Relaxed structures from a DFT study of the aqueous cleavage of the Y-O bond of Y(OH)F(H2O)-OY(OH)2(H2O) (a cluster model of Y2O3) by acid hydrolysis with H3O⁺; 3 further explicit waters, hydrolysis

They can include metastable forms and fragments. Learned potentials proposed many of the starting structures.

The products' complex (1 F, 16 H, 10 O and 2 Y atoms, charge +1, singlet), relaxed in B3LYP-D4 in a continuum of water:
29
pbc="F F F"
O -1.238 -1.498 0.75
Y -0.979 0.812 0.811
O -1.95 1.184 2.649
O 1.148 0.783 1.472
O -0.517 0.819 -1.499
Y 2.081 -1.848 -1.026
O 2.119 -1.635 1.363
O 2.753 0.401 -0.542
F 3.562 -3.081 -1.845
O -0.881 3.186 0.401
O -3.218 0.927 -0.173
O 0.305 -3.055 -0.537
O 1.063 -0.807 -2.676
H -1.561 -1.966 1.534
H -2.685 1.483 3.194
H 2.64 1.032 -1.27
H 1.453 1.345 2.198
H 1.589 -2.297 1.833
H -1.137 1.193 -2.141
H 2.17 0.729 0.219
H -0.802 3.791 1.156
H 1.713 -0.734 1.581
H -0.255 3.513 -0.265
H -3.333 1.131 -1.114
H -3.91 1.423 0.291
H -0.173 -3.5 -1.251
H -0.634 -2.159 0.224
H 0.583 -1.336 -3.329
H 0.095 0.163 -2.01

The reactants' complex (1 F, 16 H, 10 O and 2 Y atoms, charge +1, singlet), relaxed in B3LYP-D4 in a continuum of water:
29
pbc="F F F"
O -0.711 3.786 -1.037
Y -0.082 1.751 -1.085
O 1.941 1.697 -0.188
O 0.764 -0.437 -1.872
O -0.921 1.073 0.926
Y -0.628 -1.079 1.5
O 0.101 -1.061 3.812
O -1.998 0.452 -1.868
F -2.483 -1.432 2.443
O 1.647 -0.361 1.332
O 0.42 -3.263 1.553
O -1.157 -1.693 -0.574
O 0.469 2.14 -3.411
H -0.72 4.598 -1.557
H 2.271 2.468 0.294
H -1.867 -0.434 -1.407
H 1.646 -0.639 -1.527
H -0.367 -1.554 4.504
H -1.817 1.398 1.101
H -2.859 0.786 -1.574
H 2.329 -1.016 1.121
H 1.044 -1.121 4.033
H 1.833 0.464 0.747
H 1.112 -3.45 2.208
H 0.735 -3.648 0.72
H -1.426 -2.588 -0.824
H 0.139 -1.09 -1.432
H 0.05 2.861 -3.907
H 0.535 1.394 -4.029
